Q: What does r²SCAN give for an O atom (neighbours In at 2.08 Å (which has 4 O), In at 2.21 Å (5 O), In at 2.32 Å (6 O), In at 2.34 Å (4 O); 3.19 Å from the defect) at an O vacancy holding one H (charge 0; as H on metal; the missing O was bonded to 1 In and 3 Zn; nearest metals Zn at 2.0 Å, Zn at 2.0 Å, In at 2.2 Å, Zn at 2.8 Å and In at 3.0 Å) in a-InGaZnO (In:Ga:Zn = 3:1:1) (remark: not checked against measurements; a learned potential made the glass; it may ionize in a larger cell; this form is never the stable one in HSE06)?
A: The Fermi contact coupling A_iso of ¹⁷O is -125 MHz, the smallest-magnitude principal value of the ¹⁷O hyperfine tensor is -105 MHz, the principal ¹⁷O hyperfine coupling constant of intermediate magnitude is -105 MHz and the principal ¹⁷O hyperfine coupling constant of largest magnitude is -164 MHz.

Q: What does LAK on r²SCAN geometries give for an O atom (neighbours Ga at 1.82 Å (which has 5 O), Ga at 1.90 Å (5 O), In at 2.14 Å (4 O); 3.18 Å from the defect) at an O vacancy holding one H (charge 0; as H on metal; the missing O was bonded to 1 In and 3 Ga; nearest metals Ga at 1.4 Å, Ga at 2.2 Å, In at 2.3 Å, Ga at 2.7 Å and Ga at 3.3 Å) in amorphous In-Ga oxide (In:Ga = 1:2) (remark: not checked against measurements; a learned potential made the glass; it may ionize in a larger cell; this form is never the stable one in HSE06)?
A: The Fermi contact coupling A_iso of ¹⁷O is -90.0 MHz, the smallest-magnitude principal value of the ¹⁷O hyperfine tensor is -79.0 MHz, the principal ¹⁷O hyperfine coupling constant of intermediate magnitude is -80.0 MHz and the principal ¹⁷O hyperfine coupling constant of largest magnitude is -111 MHz.

Q: What does r²SCAN give for an O atom (neighbours Ga at 1.91 Å (which has 4 O), Ga at 1.94 Å (4 O), Zn at 2.03 Å (4 O), Zn at 2.19 Å (3 O); 3.31 Å from the defect) at an O vacancy holding one H (charge 0; as H on metal; the missing O was bonded to 1 Ga and 3 Zn; nearest metals Zn at 1.7 Å, Zn at 2.0 Å, Ga at 2.2 Å, Zn at 2.7 Å and Zn at 3.0 Å) in amorphous Ga-Zn oxide (Ga:Zn = 1:1) (remark: not checked against measurements; a learned potential made the glass; it may ionize in a larger cell; this form is never the stable one in HSE06)?
A: The Fermi contact coupling A_iso of ¹⁷O is -59.3 MHz, the smallest-magnitude principal value of the ¹⁷O hyperfine tensor is -52.3 MHz, the principal ¹⁷O hyperfine coupling constant of intermediate magnitude is -52.4 MHz and the principal ¹⁷O hyperfine coupling constant of largest magnitude is -73.4 MHz.

Q: What does LAK on r²SCAN geometries give for an O atom (neighbours Ga at 1.88 Å (which has 4 O), Ga at 1.91 Å (3 O), Zn at 2.01 Å (4 O); 5.33 Å from the defect) at an O vacancy holding one H (charge 0; as H on metal; the missing O was bonded to 2 Ga and 1 Zn; nearest metals Ga at 1.5 Å, Zn at 2.0 Å, In at 3.0 Å, Zn at 3.2 Å and Zn at 3.3 Å) in a-InGaZnO (In:Ga:Zn = 1:1:2) (remark: not checked against measurements; a learned potential made the glass; this form is never the stable one in HSE06)?
A: The Fermi contact coupling A_iso of ¹⁷O is -102 MHz, the smallest-magnitude principal value of the ¹⁷O hyperfine tensor is -93.0 MHz, the principal ¹⁷O hyperfine coupling constant of intermediate magnitude is -93.0 MHz and the principal ¹⁷O hyperfine coupling constant of largest magnitude is -121 MHz.

Q: What does HSE06 on r²SCAN geometries give for an O atom (neighbours Ga at 1.82 Å (which has 4 O), In at 2.10 Å (6 O), In at 2.17 Å (3 O); 2.78 Å from the defect) at an O vacancy with one H 3.0 Å away (charge 0; as H on metal; the missing O was bonded to 2 Ga and 1 Zn; the metals nearest to the vacant site are Zn at 2.1 Å, In at 2.1 Å, In at 2.5 Å, Ga at 3.2 Å and Ga at 3.6 Å) in amorphous In-Ga-Zn oxide (In:Ga:Zn = 2:3:1) (remark: not checked against measurements; a learned potential made the glass; this form is never the stable one in HSE06)?
A: The Fermi contact coupling A_iso of ¹⁷O is -67.1 MHz, the smallest-magnitude principal value of the ¹⁷O hyperfine tensor is -56.9 MHz, the principal ¹⁷O hyperfine coupling constant of intermediate magnitude is -57.2 MHz and the principal ¹⁷O hyperfine coupling constant of largest magnitude is -87.2 MHz.

Q: What does HSE06 on r²SCAN geometries give for an O atom (neighbours Ga at 1.90 Å (which has 3 O), Zn at 1.99 Å (4 O), Ga at 2.14 Å (5 O), Zn at 2.15 Å (4 O); 5.56 Å from the defect) at an O vacancy holding one H (charge 0; as H on metal; the missing O was bonded to 2 Ga and 1 Zn; nearest metals Ga at 1.8 Å, Ga at 1.8 Å, Zn at 2.2 Å, Ga at 3.0 Å and Zn at 3.1 Å) in amorphous Ga-Zn-O with Ga:Zn = 2:1 (remark: not checked against measurements; a learned potential made the glass; this form is never the stable one in HSE06)?
A: The Fermi contact coupling A_iso of ¹⁷O is -48.2 MHz, the smallest-magnitude principal value of the ¹⁷O hyperfine tensor is -38.0 MHz, the principal ¹⁷O hyperfine coupling constant of intermediate magnitude is -38.3 MHz and the principal ¹⁷O hyperfine coupling constant of largest magnitude is -68.2 MHz.

Task: estimate the r²SCAN result for an O atom (neighbours Ga at 1.80 Å (which has 4 O), Ga at 1.86 Å (5 O), In at 2.14 Å (4 O); 3.3 Å from the defect) at an O vacancy with one H 2.8 Å away (charge 0; as H on metal; the missing O was bonded to 1 In and 2 Ga; the metals nearest to the vacant site are Ga at 2.1 Å, In at 2.2 Å, Ga at 2.6 Å, In at 2.8 Å and Ga at 3.2 Å) in amorphous In-Ga-O with In:Ga = 1:5 (remark: not checked against measurements; a learned potential made the glass; this form is never the stable one in HSE06).
Answer: Fermi contact coupling A_iso of ¹⁷O -109 MHz, smallest-magnitude principal value of the ¹⁷O hyperfine tensor -96.0 MHz, principal ¹⁷O hyperfine coupling constant of intermediate magnitude -96.0 MHz and principal ¹⁷O hyperfine coupling constant of largest magnitude -136 MHz

Task: estimate the HSE06 on r²SCAN geometries result for an O atom (neighbours Ga at 1.88 Å (which has 3 O), Zn at 1.93 Å (4 O), Zn at 2.00 Å (5 O), Zn at 2.09 Å (4 O); 2.92 Å from the defect) at an O vacancy holding one H (charge 0; as H on metal; the missing O was bonded to 1 Ga and 2 Zn; nearest metals Zn at 1.7 Å, Ga at 1.9 Å, Zn at 2.3 Å, Zn at 3.2 Å and Zn at 3.4 Å) in amorphous Ga-Zn oxide (Ga:Zn = 1:2) (remark: not checked against measurements; a learned potential made the glass; it may ionize in a larger cell; this form is never the stable one in HSE06).
Answer: Fermi contact coupling A_iso of ¹⁷O -66.6 MHz, smallest-magnitude principal value of the ¹⁷O hyperfine tensor -57.0 MHz, principal ¹⁷O hyperfine coupling constant of intermediate magnitude -57.5 MHz and principal ¹⁷O hyperfine coupling constant of largest magnitude -85.3 MHz

Task: estimate the HSE06 on r²SCAN geometries result for an O atom (neighbours Zn at 1.93 Å (which has 3 O), Zn at 2.01 Å (5 O), In at 2.03 Å (4 O); 2.36 Å from the defect) at an O vacancy with one H 3.3 Å away (charge 0; as H on metal; the missing O was bonded to 4 Zn; the metals nearest to the vacant site are In at 1.8 Å, Zn at 2.0 Å, Zn at 2.1 Å, In at 2.5 Å and Zn at 3.4 Å) in amorphous In-Zn oxide (In:Zn = 1:5) (remark: not checked against measurements; a learned potential made the glass; it may ionize in a larger cell; this form is never the stable one in HSE06).
Answer: Fermi contact coupling A_iso of ¹⁷O -13.5 MHz, smallest-magnitude principal value of the ¹⁷O hyperfine tensor 1.6 MHz, principal ¹⁷O hyperfine coupling constant of intermediate magnitude 1.8 MHz and principal ¹⁷O hyperfine coupling constant of largest magnitude -44.0 MHz

Task: estimate the r²SCAN result for an O atom (neighbours Ga at 1.83 Å (which has 3 O), Ga at 1.87 Å (4 O), Zn at 2.12 Å (4 O); 2.51 Å from the defect) at an O vacancy holding one H (charge 0; as H on metal; the missing O was bonded to 1 In, 1 Ga and 2 Zn; nearest metals Zn at 2.0 Å, Zn at 2.0 Å, Ga at 2.5 Å, In at 2.6 Å and Ga at 3.3 Å) in amorphous InGaZnO4 (remark: not checked against measurements; a learned potential made the glass; this form is never the stable one in HSE06).
Answer: Fermi contact coupling A_iso of ¹⁷O -61.3 MHz, smallest-magnitude principal value of the ¹⁷O hyperfine tensor -44.1 MHz, principal ¹⁷O hyperfine coupling constant of intermediate magnitude -44.8 MHz and principal ¹⁷O hyperfine coupling constant of largest magnitude -94.9 MHz

Q: What does HSE06 on r²SCAN geometries give for an O atom (neighbours Ga at 1.84 Å (which has 4 O), Ga at 1.84 Å (3 O), Ga at 2.06 Å (6 O); 3.72 Å from the defect) at an O vacancy holding one H (charge 0; as H on metal; the missing O was bonded to 1 In and 2 Ga; nearest metals Ga at 2.0 Å, Ga at 2.3 Å, In at 2.4 Å, In at 2.7 Å and In at 3.5 Å) in amorphous In-Ga oxide (In:Ga = 1:1) (remark: not checked against measurements; a learned potential made the glass; this form is never the stable one in HSE06)?
A: The Fermi contact coupling A_iso of ¹⁷O is -41.0 MHz, the smallest-magnitude principal value of the ¹⁷O hyperfine tensor is -25.5 MHz, the principal ¹⁷O hyperfine coupling constant of intermediate magnitude is -25.9 MHz and the principal ¹⁷O hyperfine coupling constant of largest magnitude is -71.7 MHz.

Task: estimate the r²SCAN result for an O atom (neighbours Zn at 2.00 Å (which has 3 O), Zn at 2.10 Å (4 O), In at 2.12 Å (3 O), In at 2.21 Å (6 O); 2.72 Å from the defect) at an O vacancy holding one H (charge 0; as H on metal; the missing O was bonded to 2 In and 2 Zn; nearest metals In at 1.9 Å, Zn at 2.2 Å, In at 2.3 Å, Zn at 2.3 Å and In at 3.3 Å) in a-InGaZnO (In:Ga:Zn = 4:2:3) (remark: not checked against measurements; a learned potential made the glass; this form is never the stable one in HSE06).
Answer: Fermi contact coupling A_iso of ¹⁷O -34.0 MHz, smallest-magnitude principal value of the ¹⁷O hyperfine tensor -26.5 MHz, principal ¹⁷O hyperfine coupling constant of intermediate magnitude -26.5 MHz and principal ¹⁷O hyperfine coupling constant of largest magnitude -49.0 MHz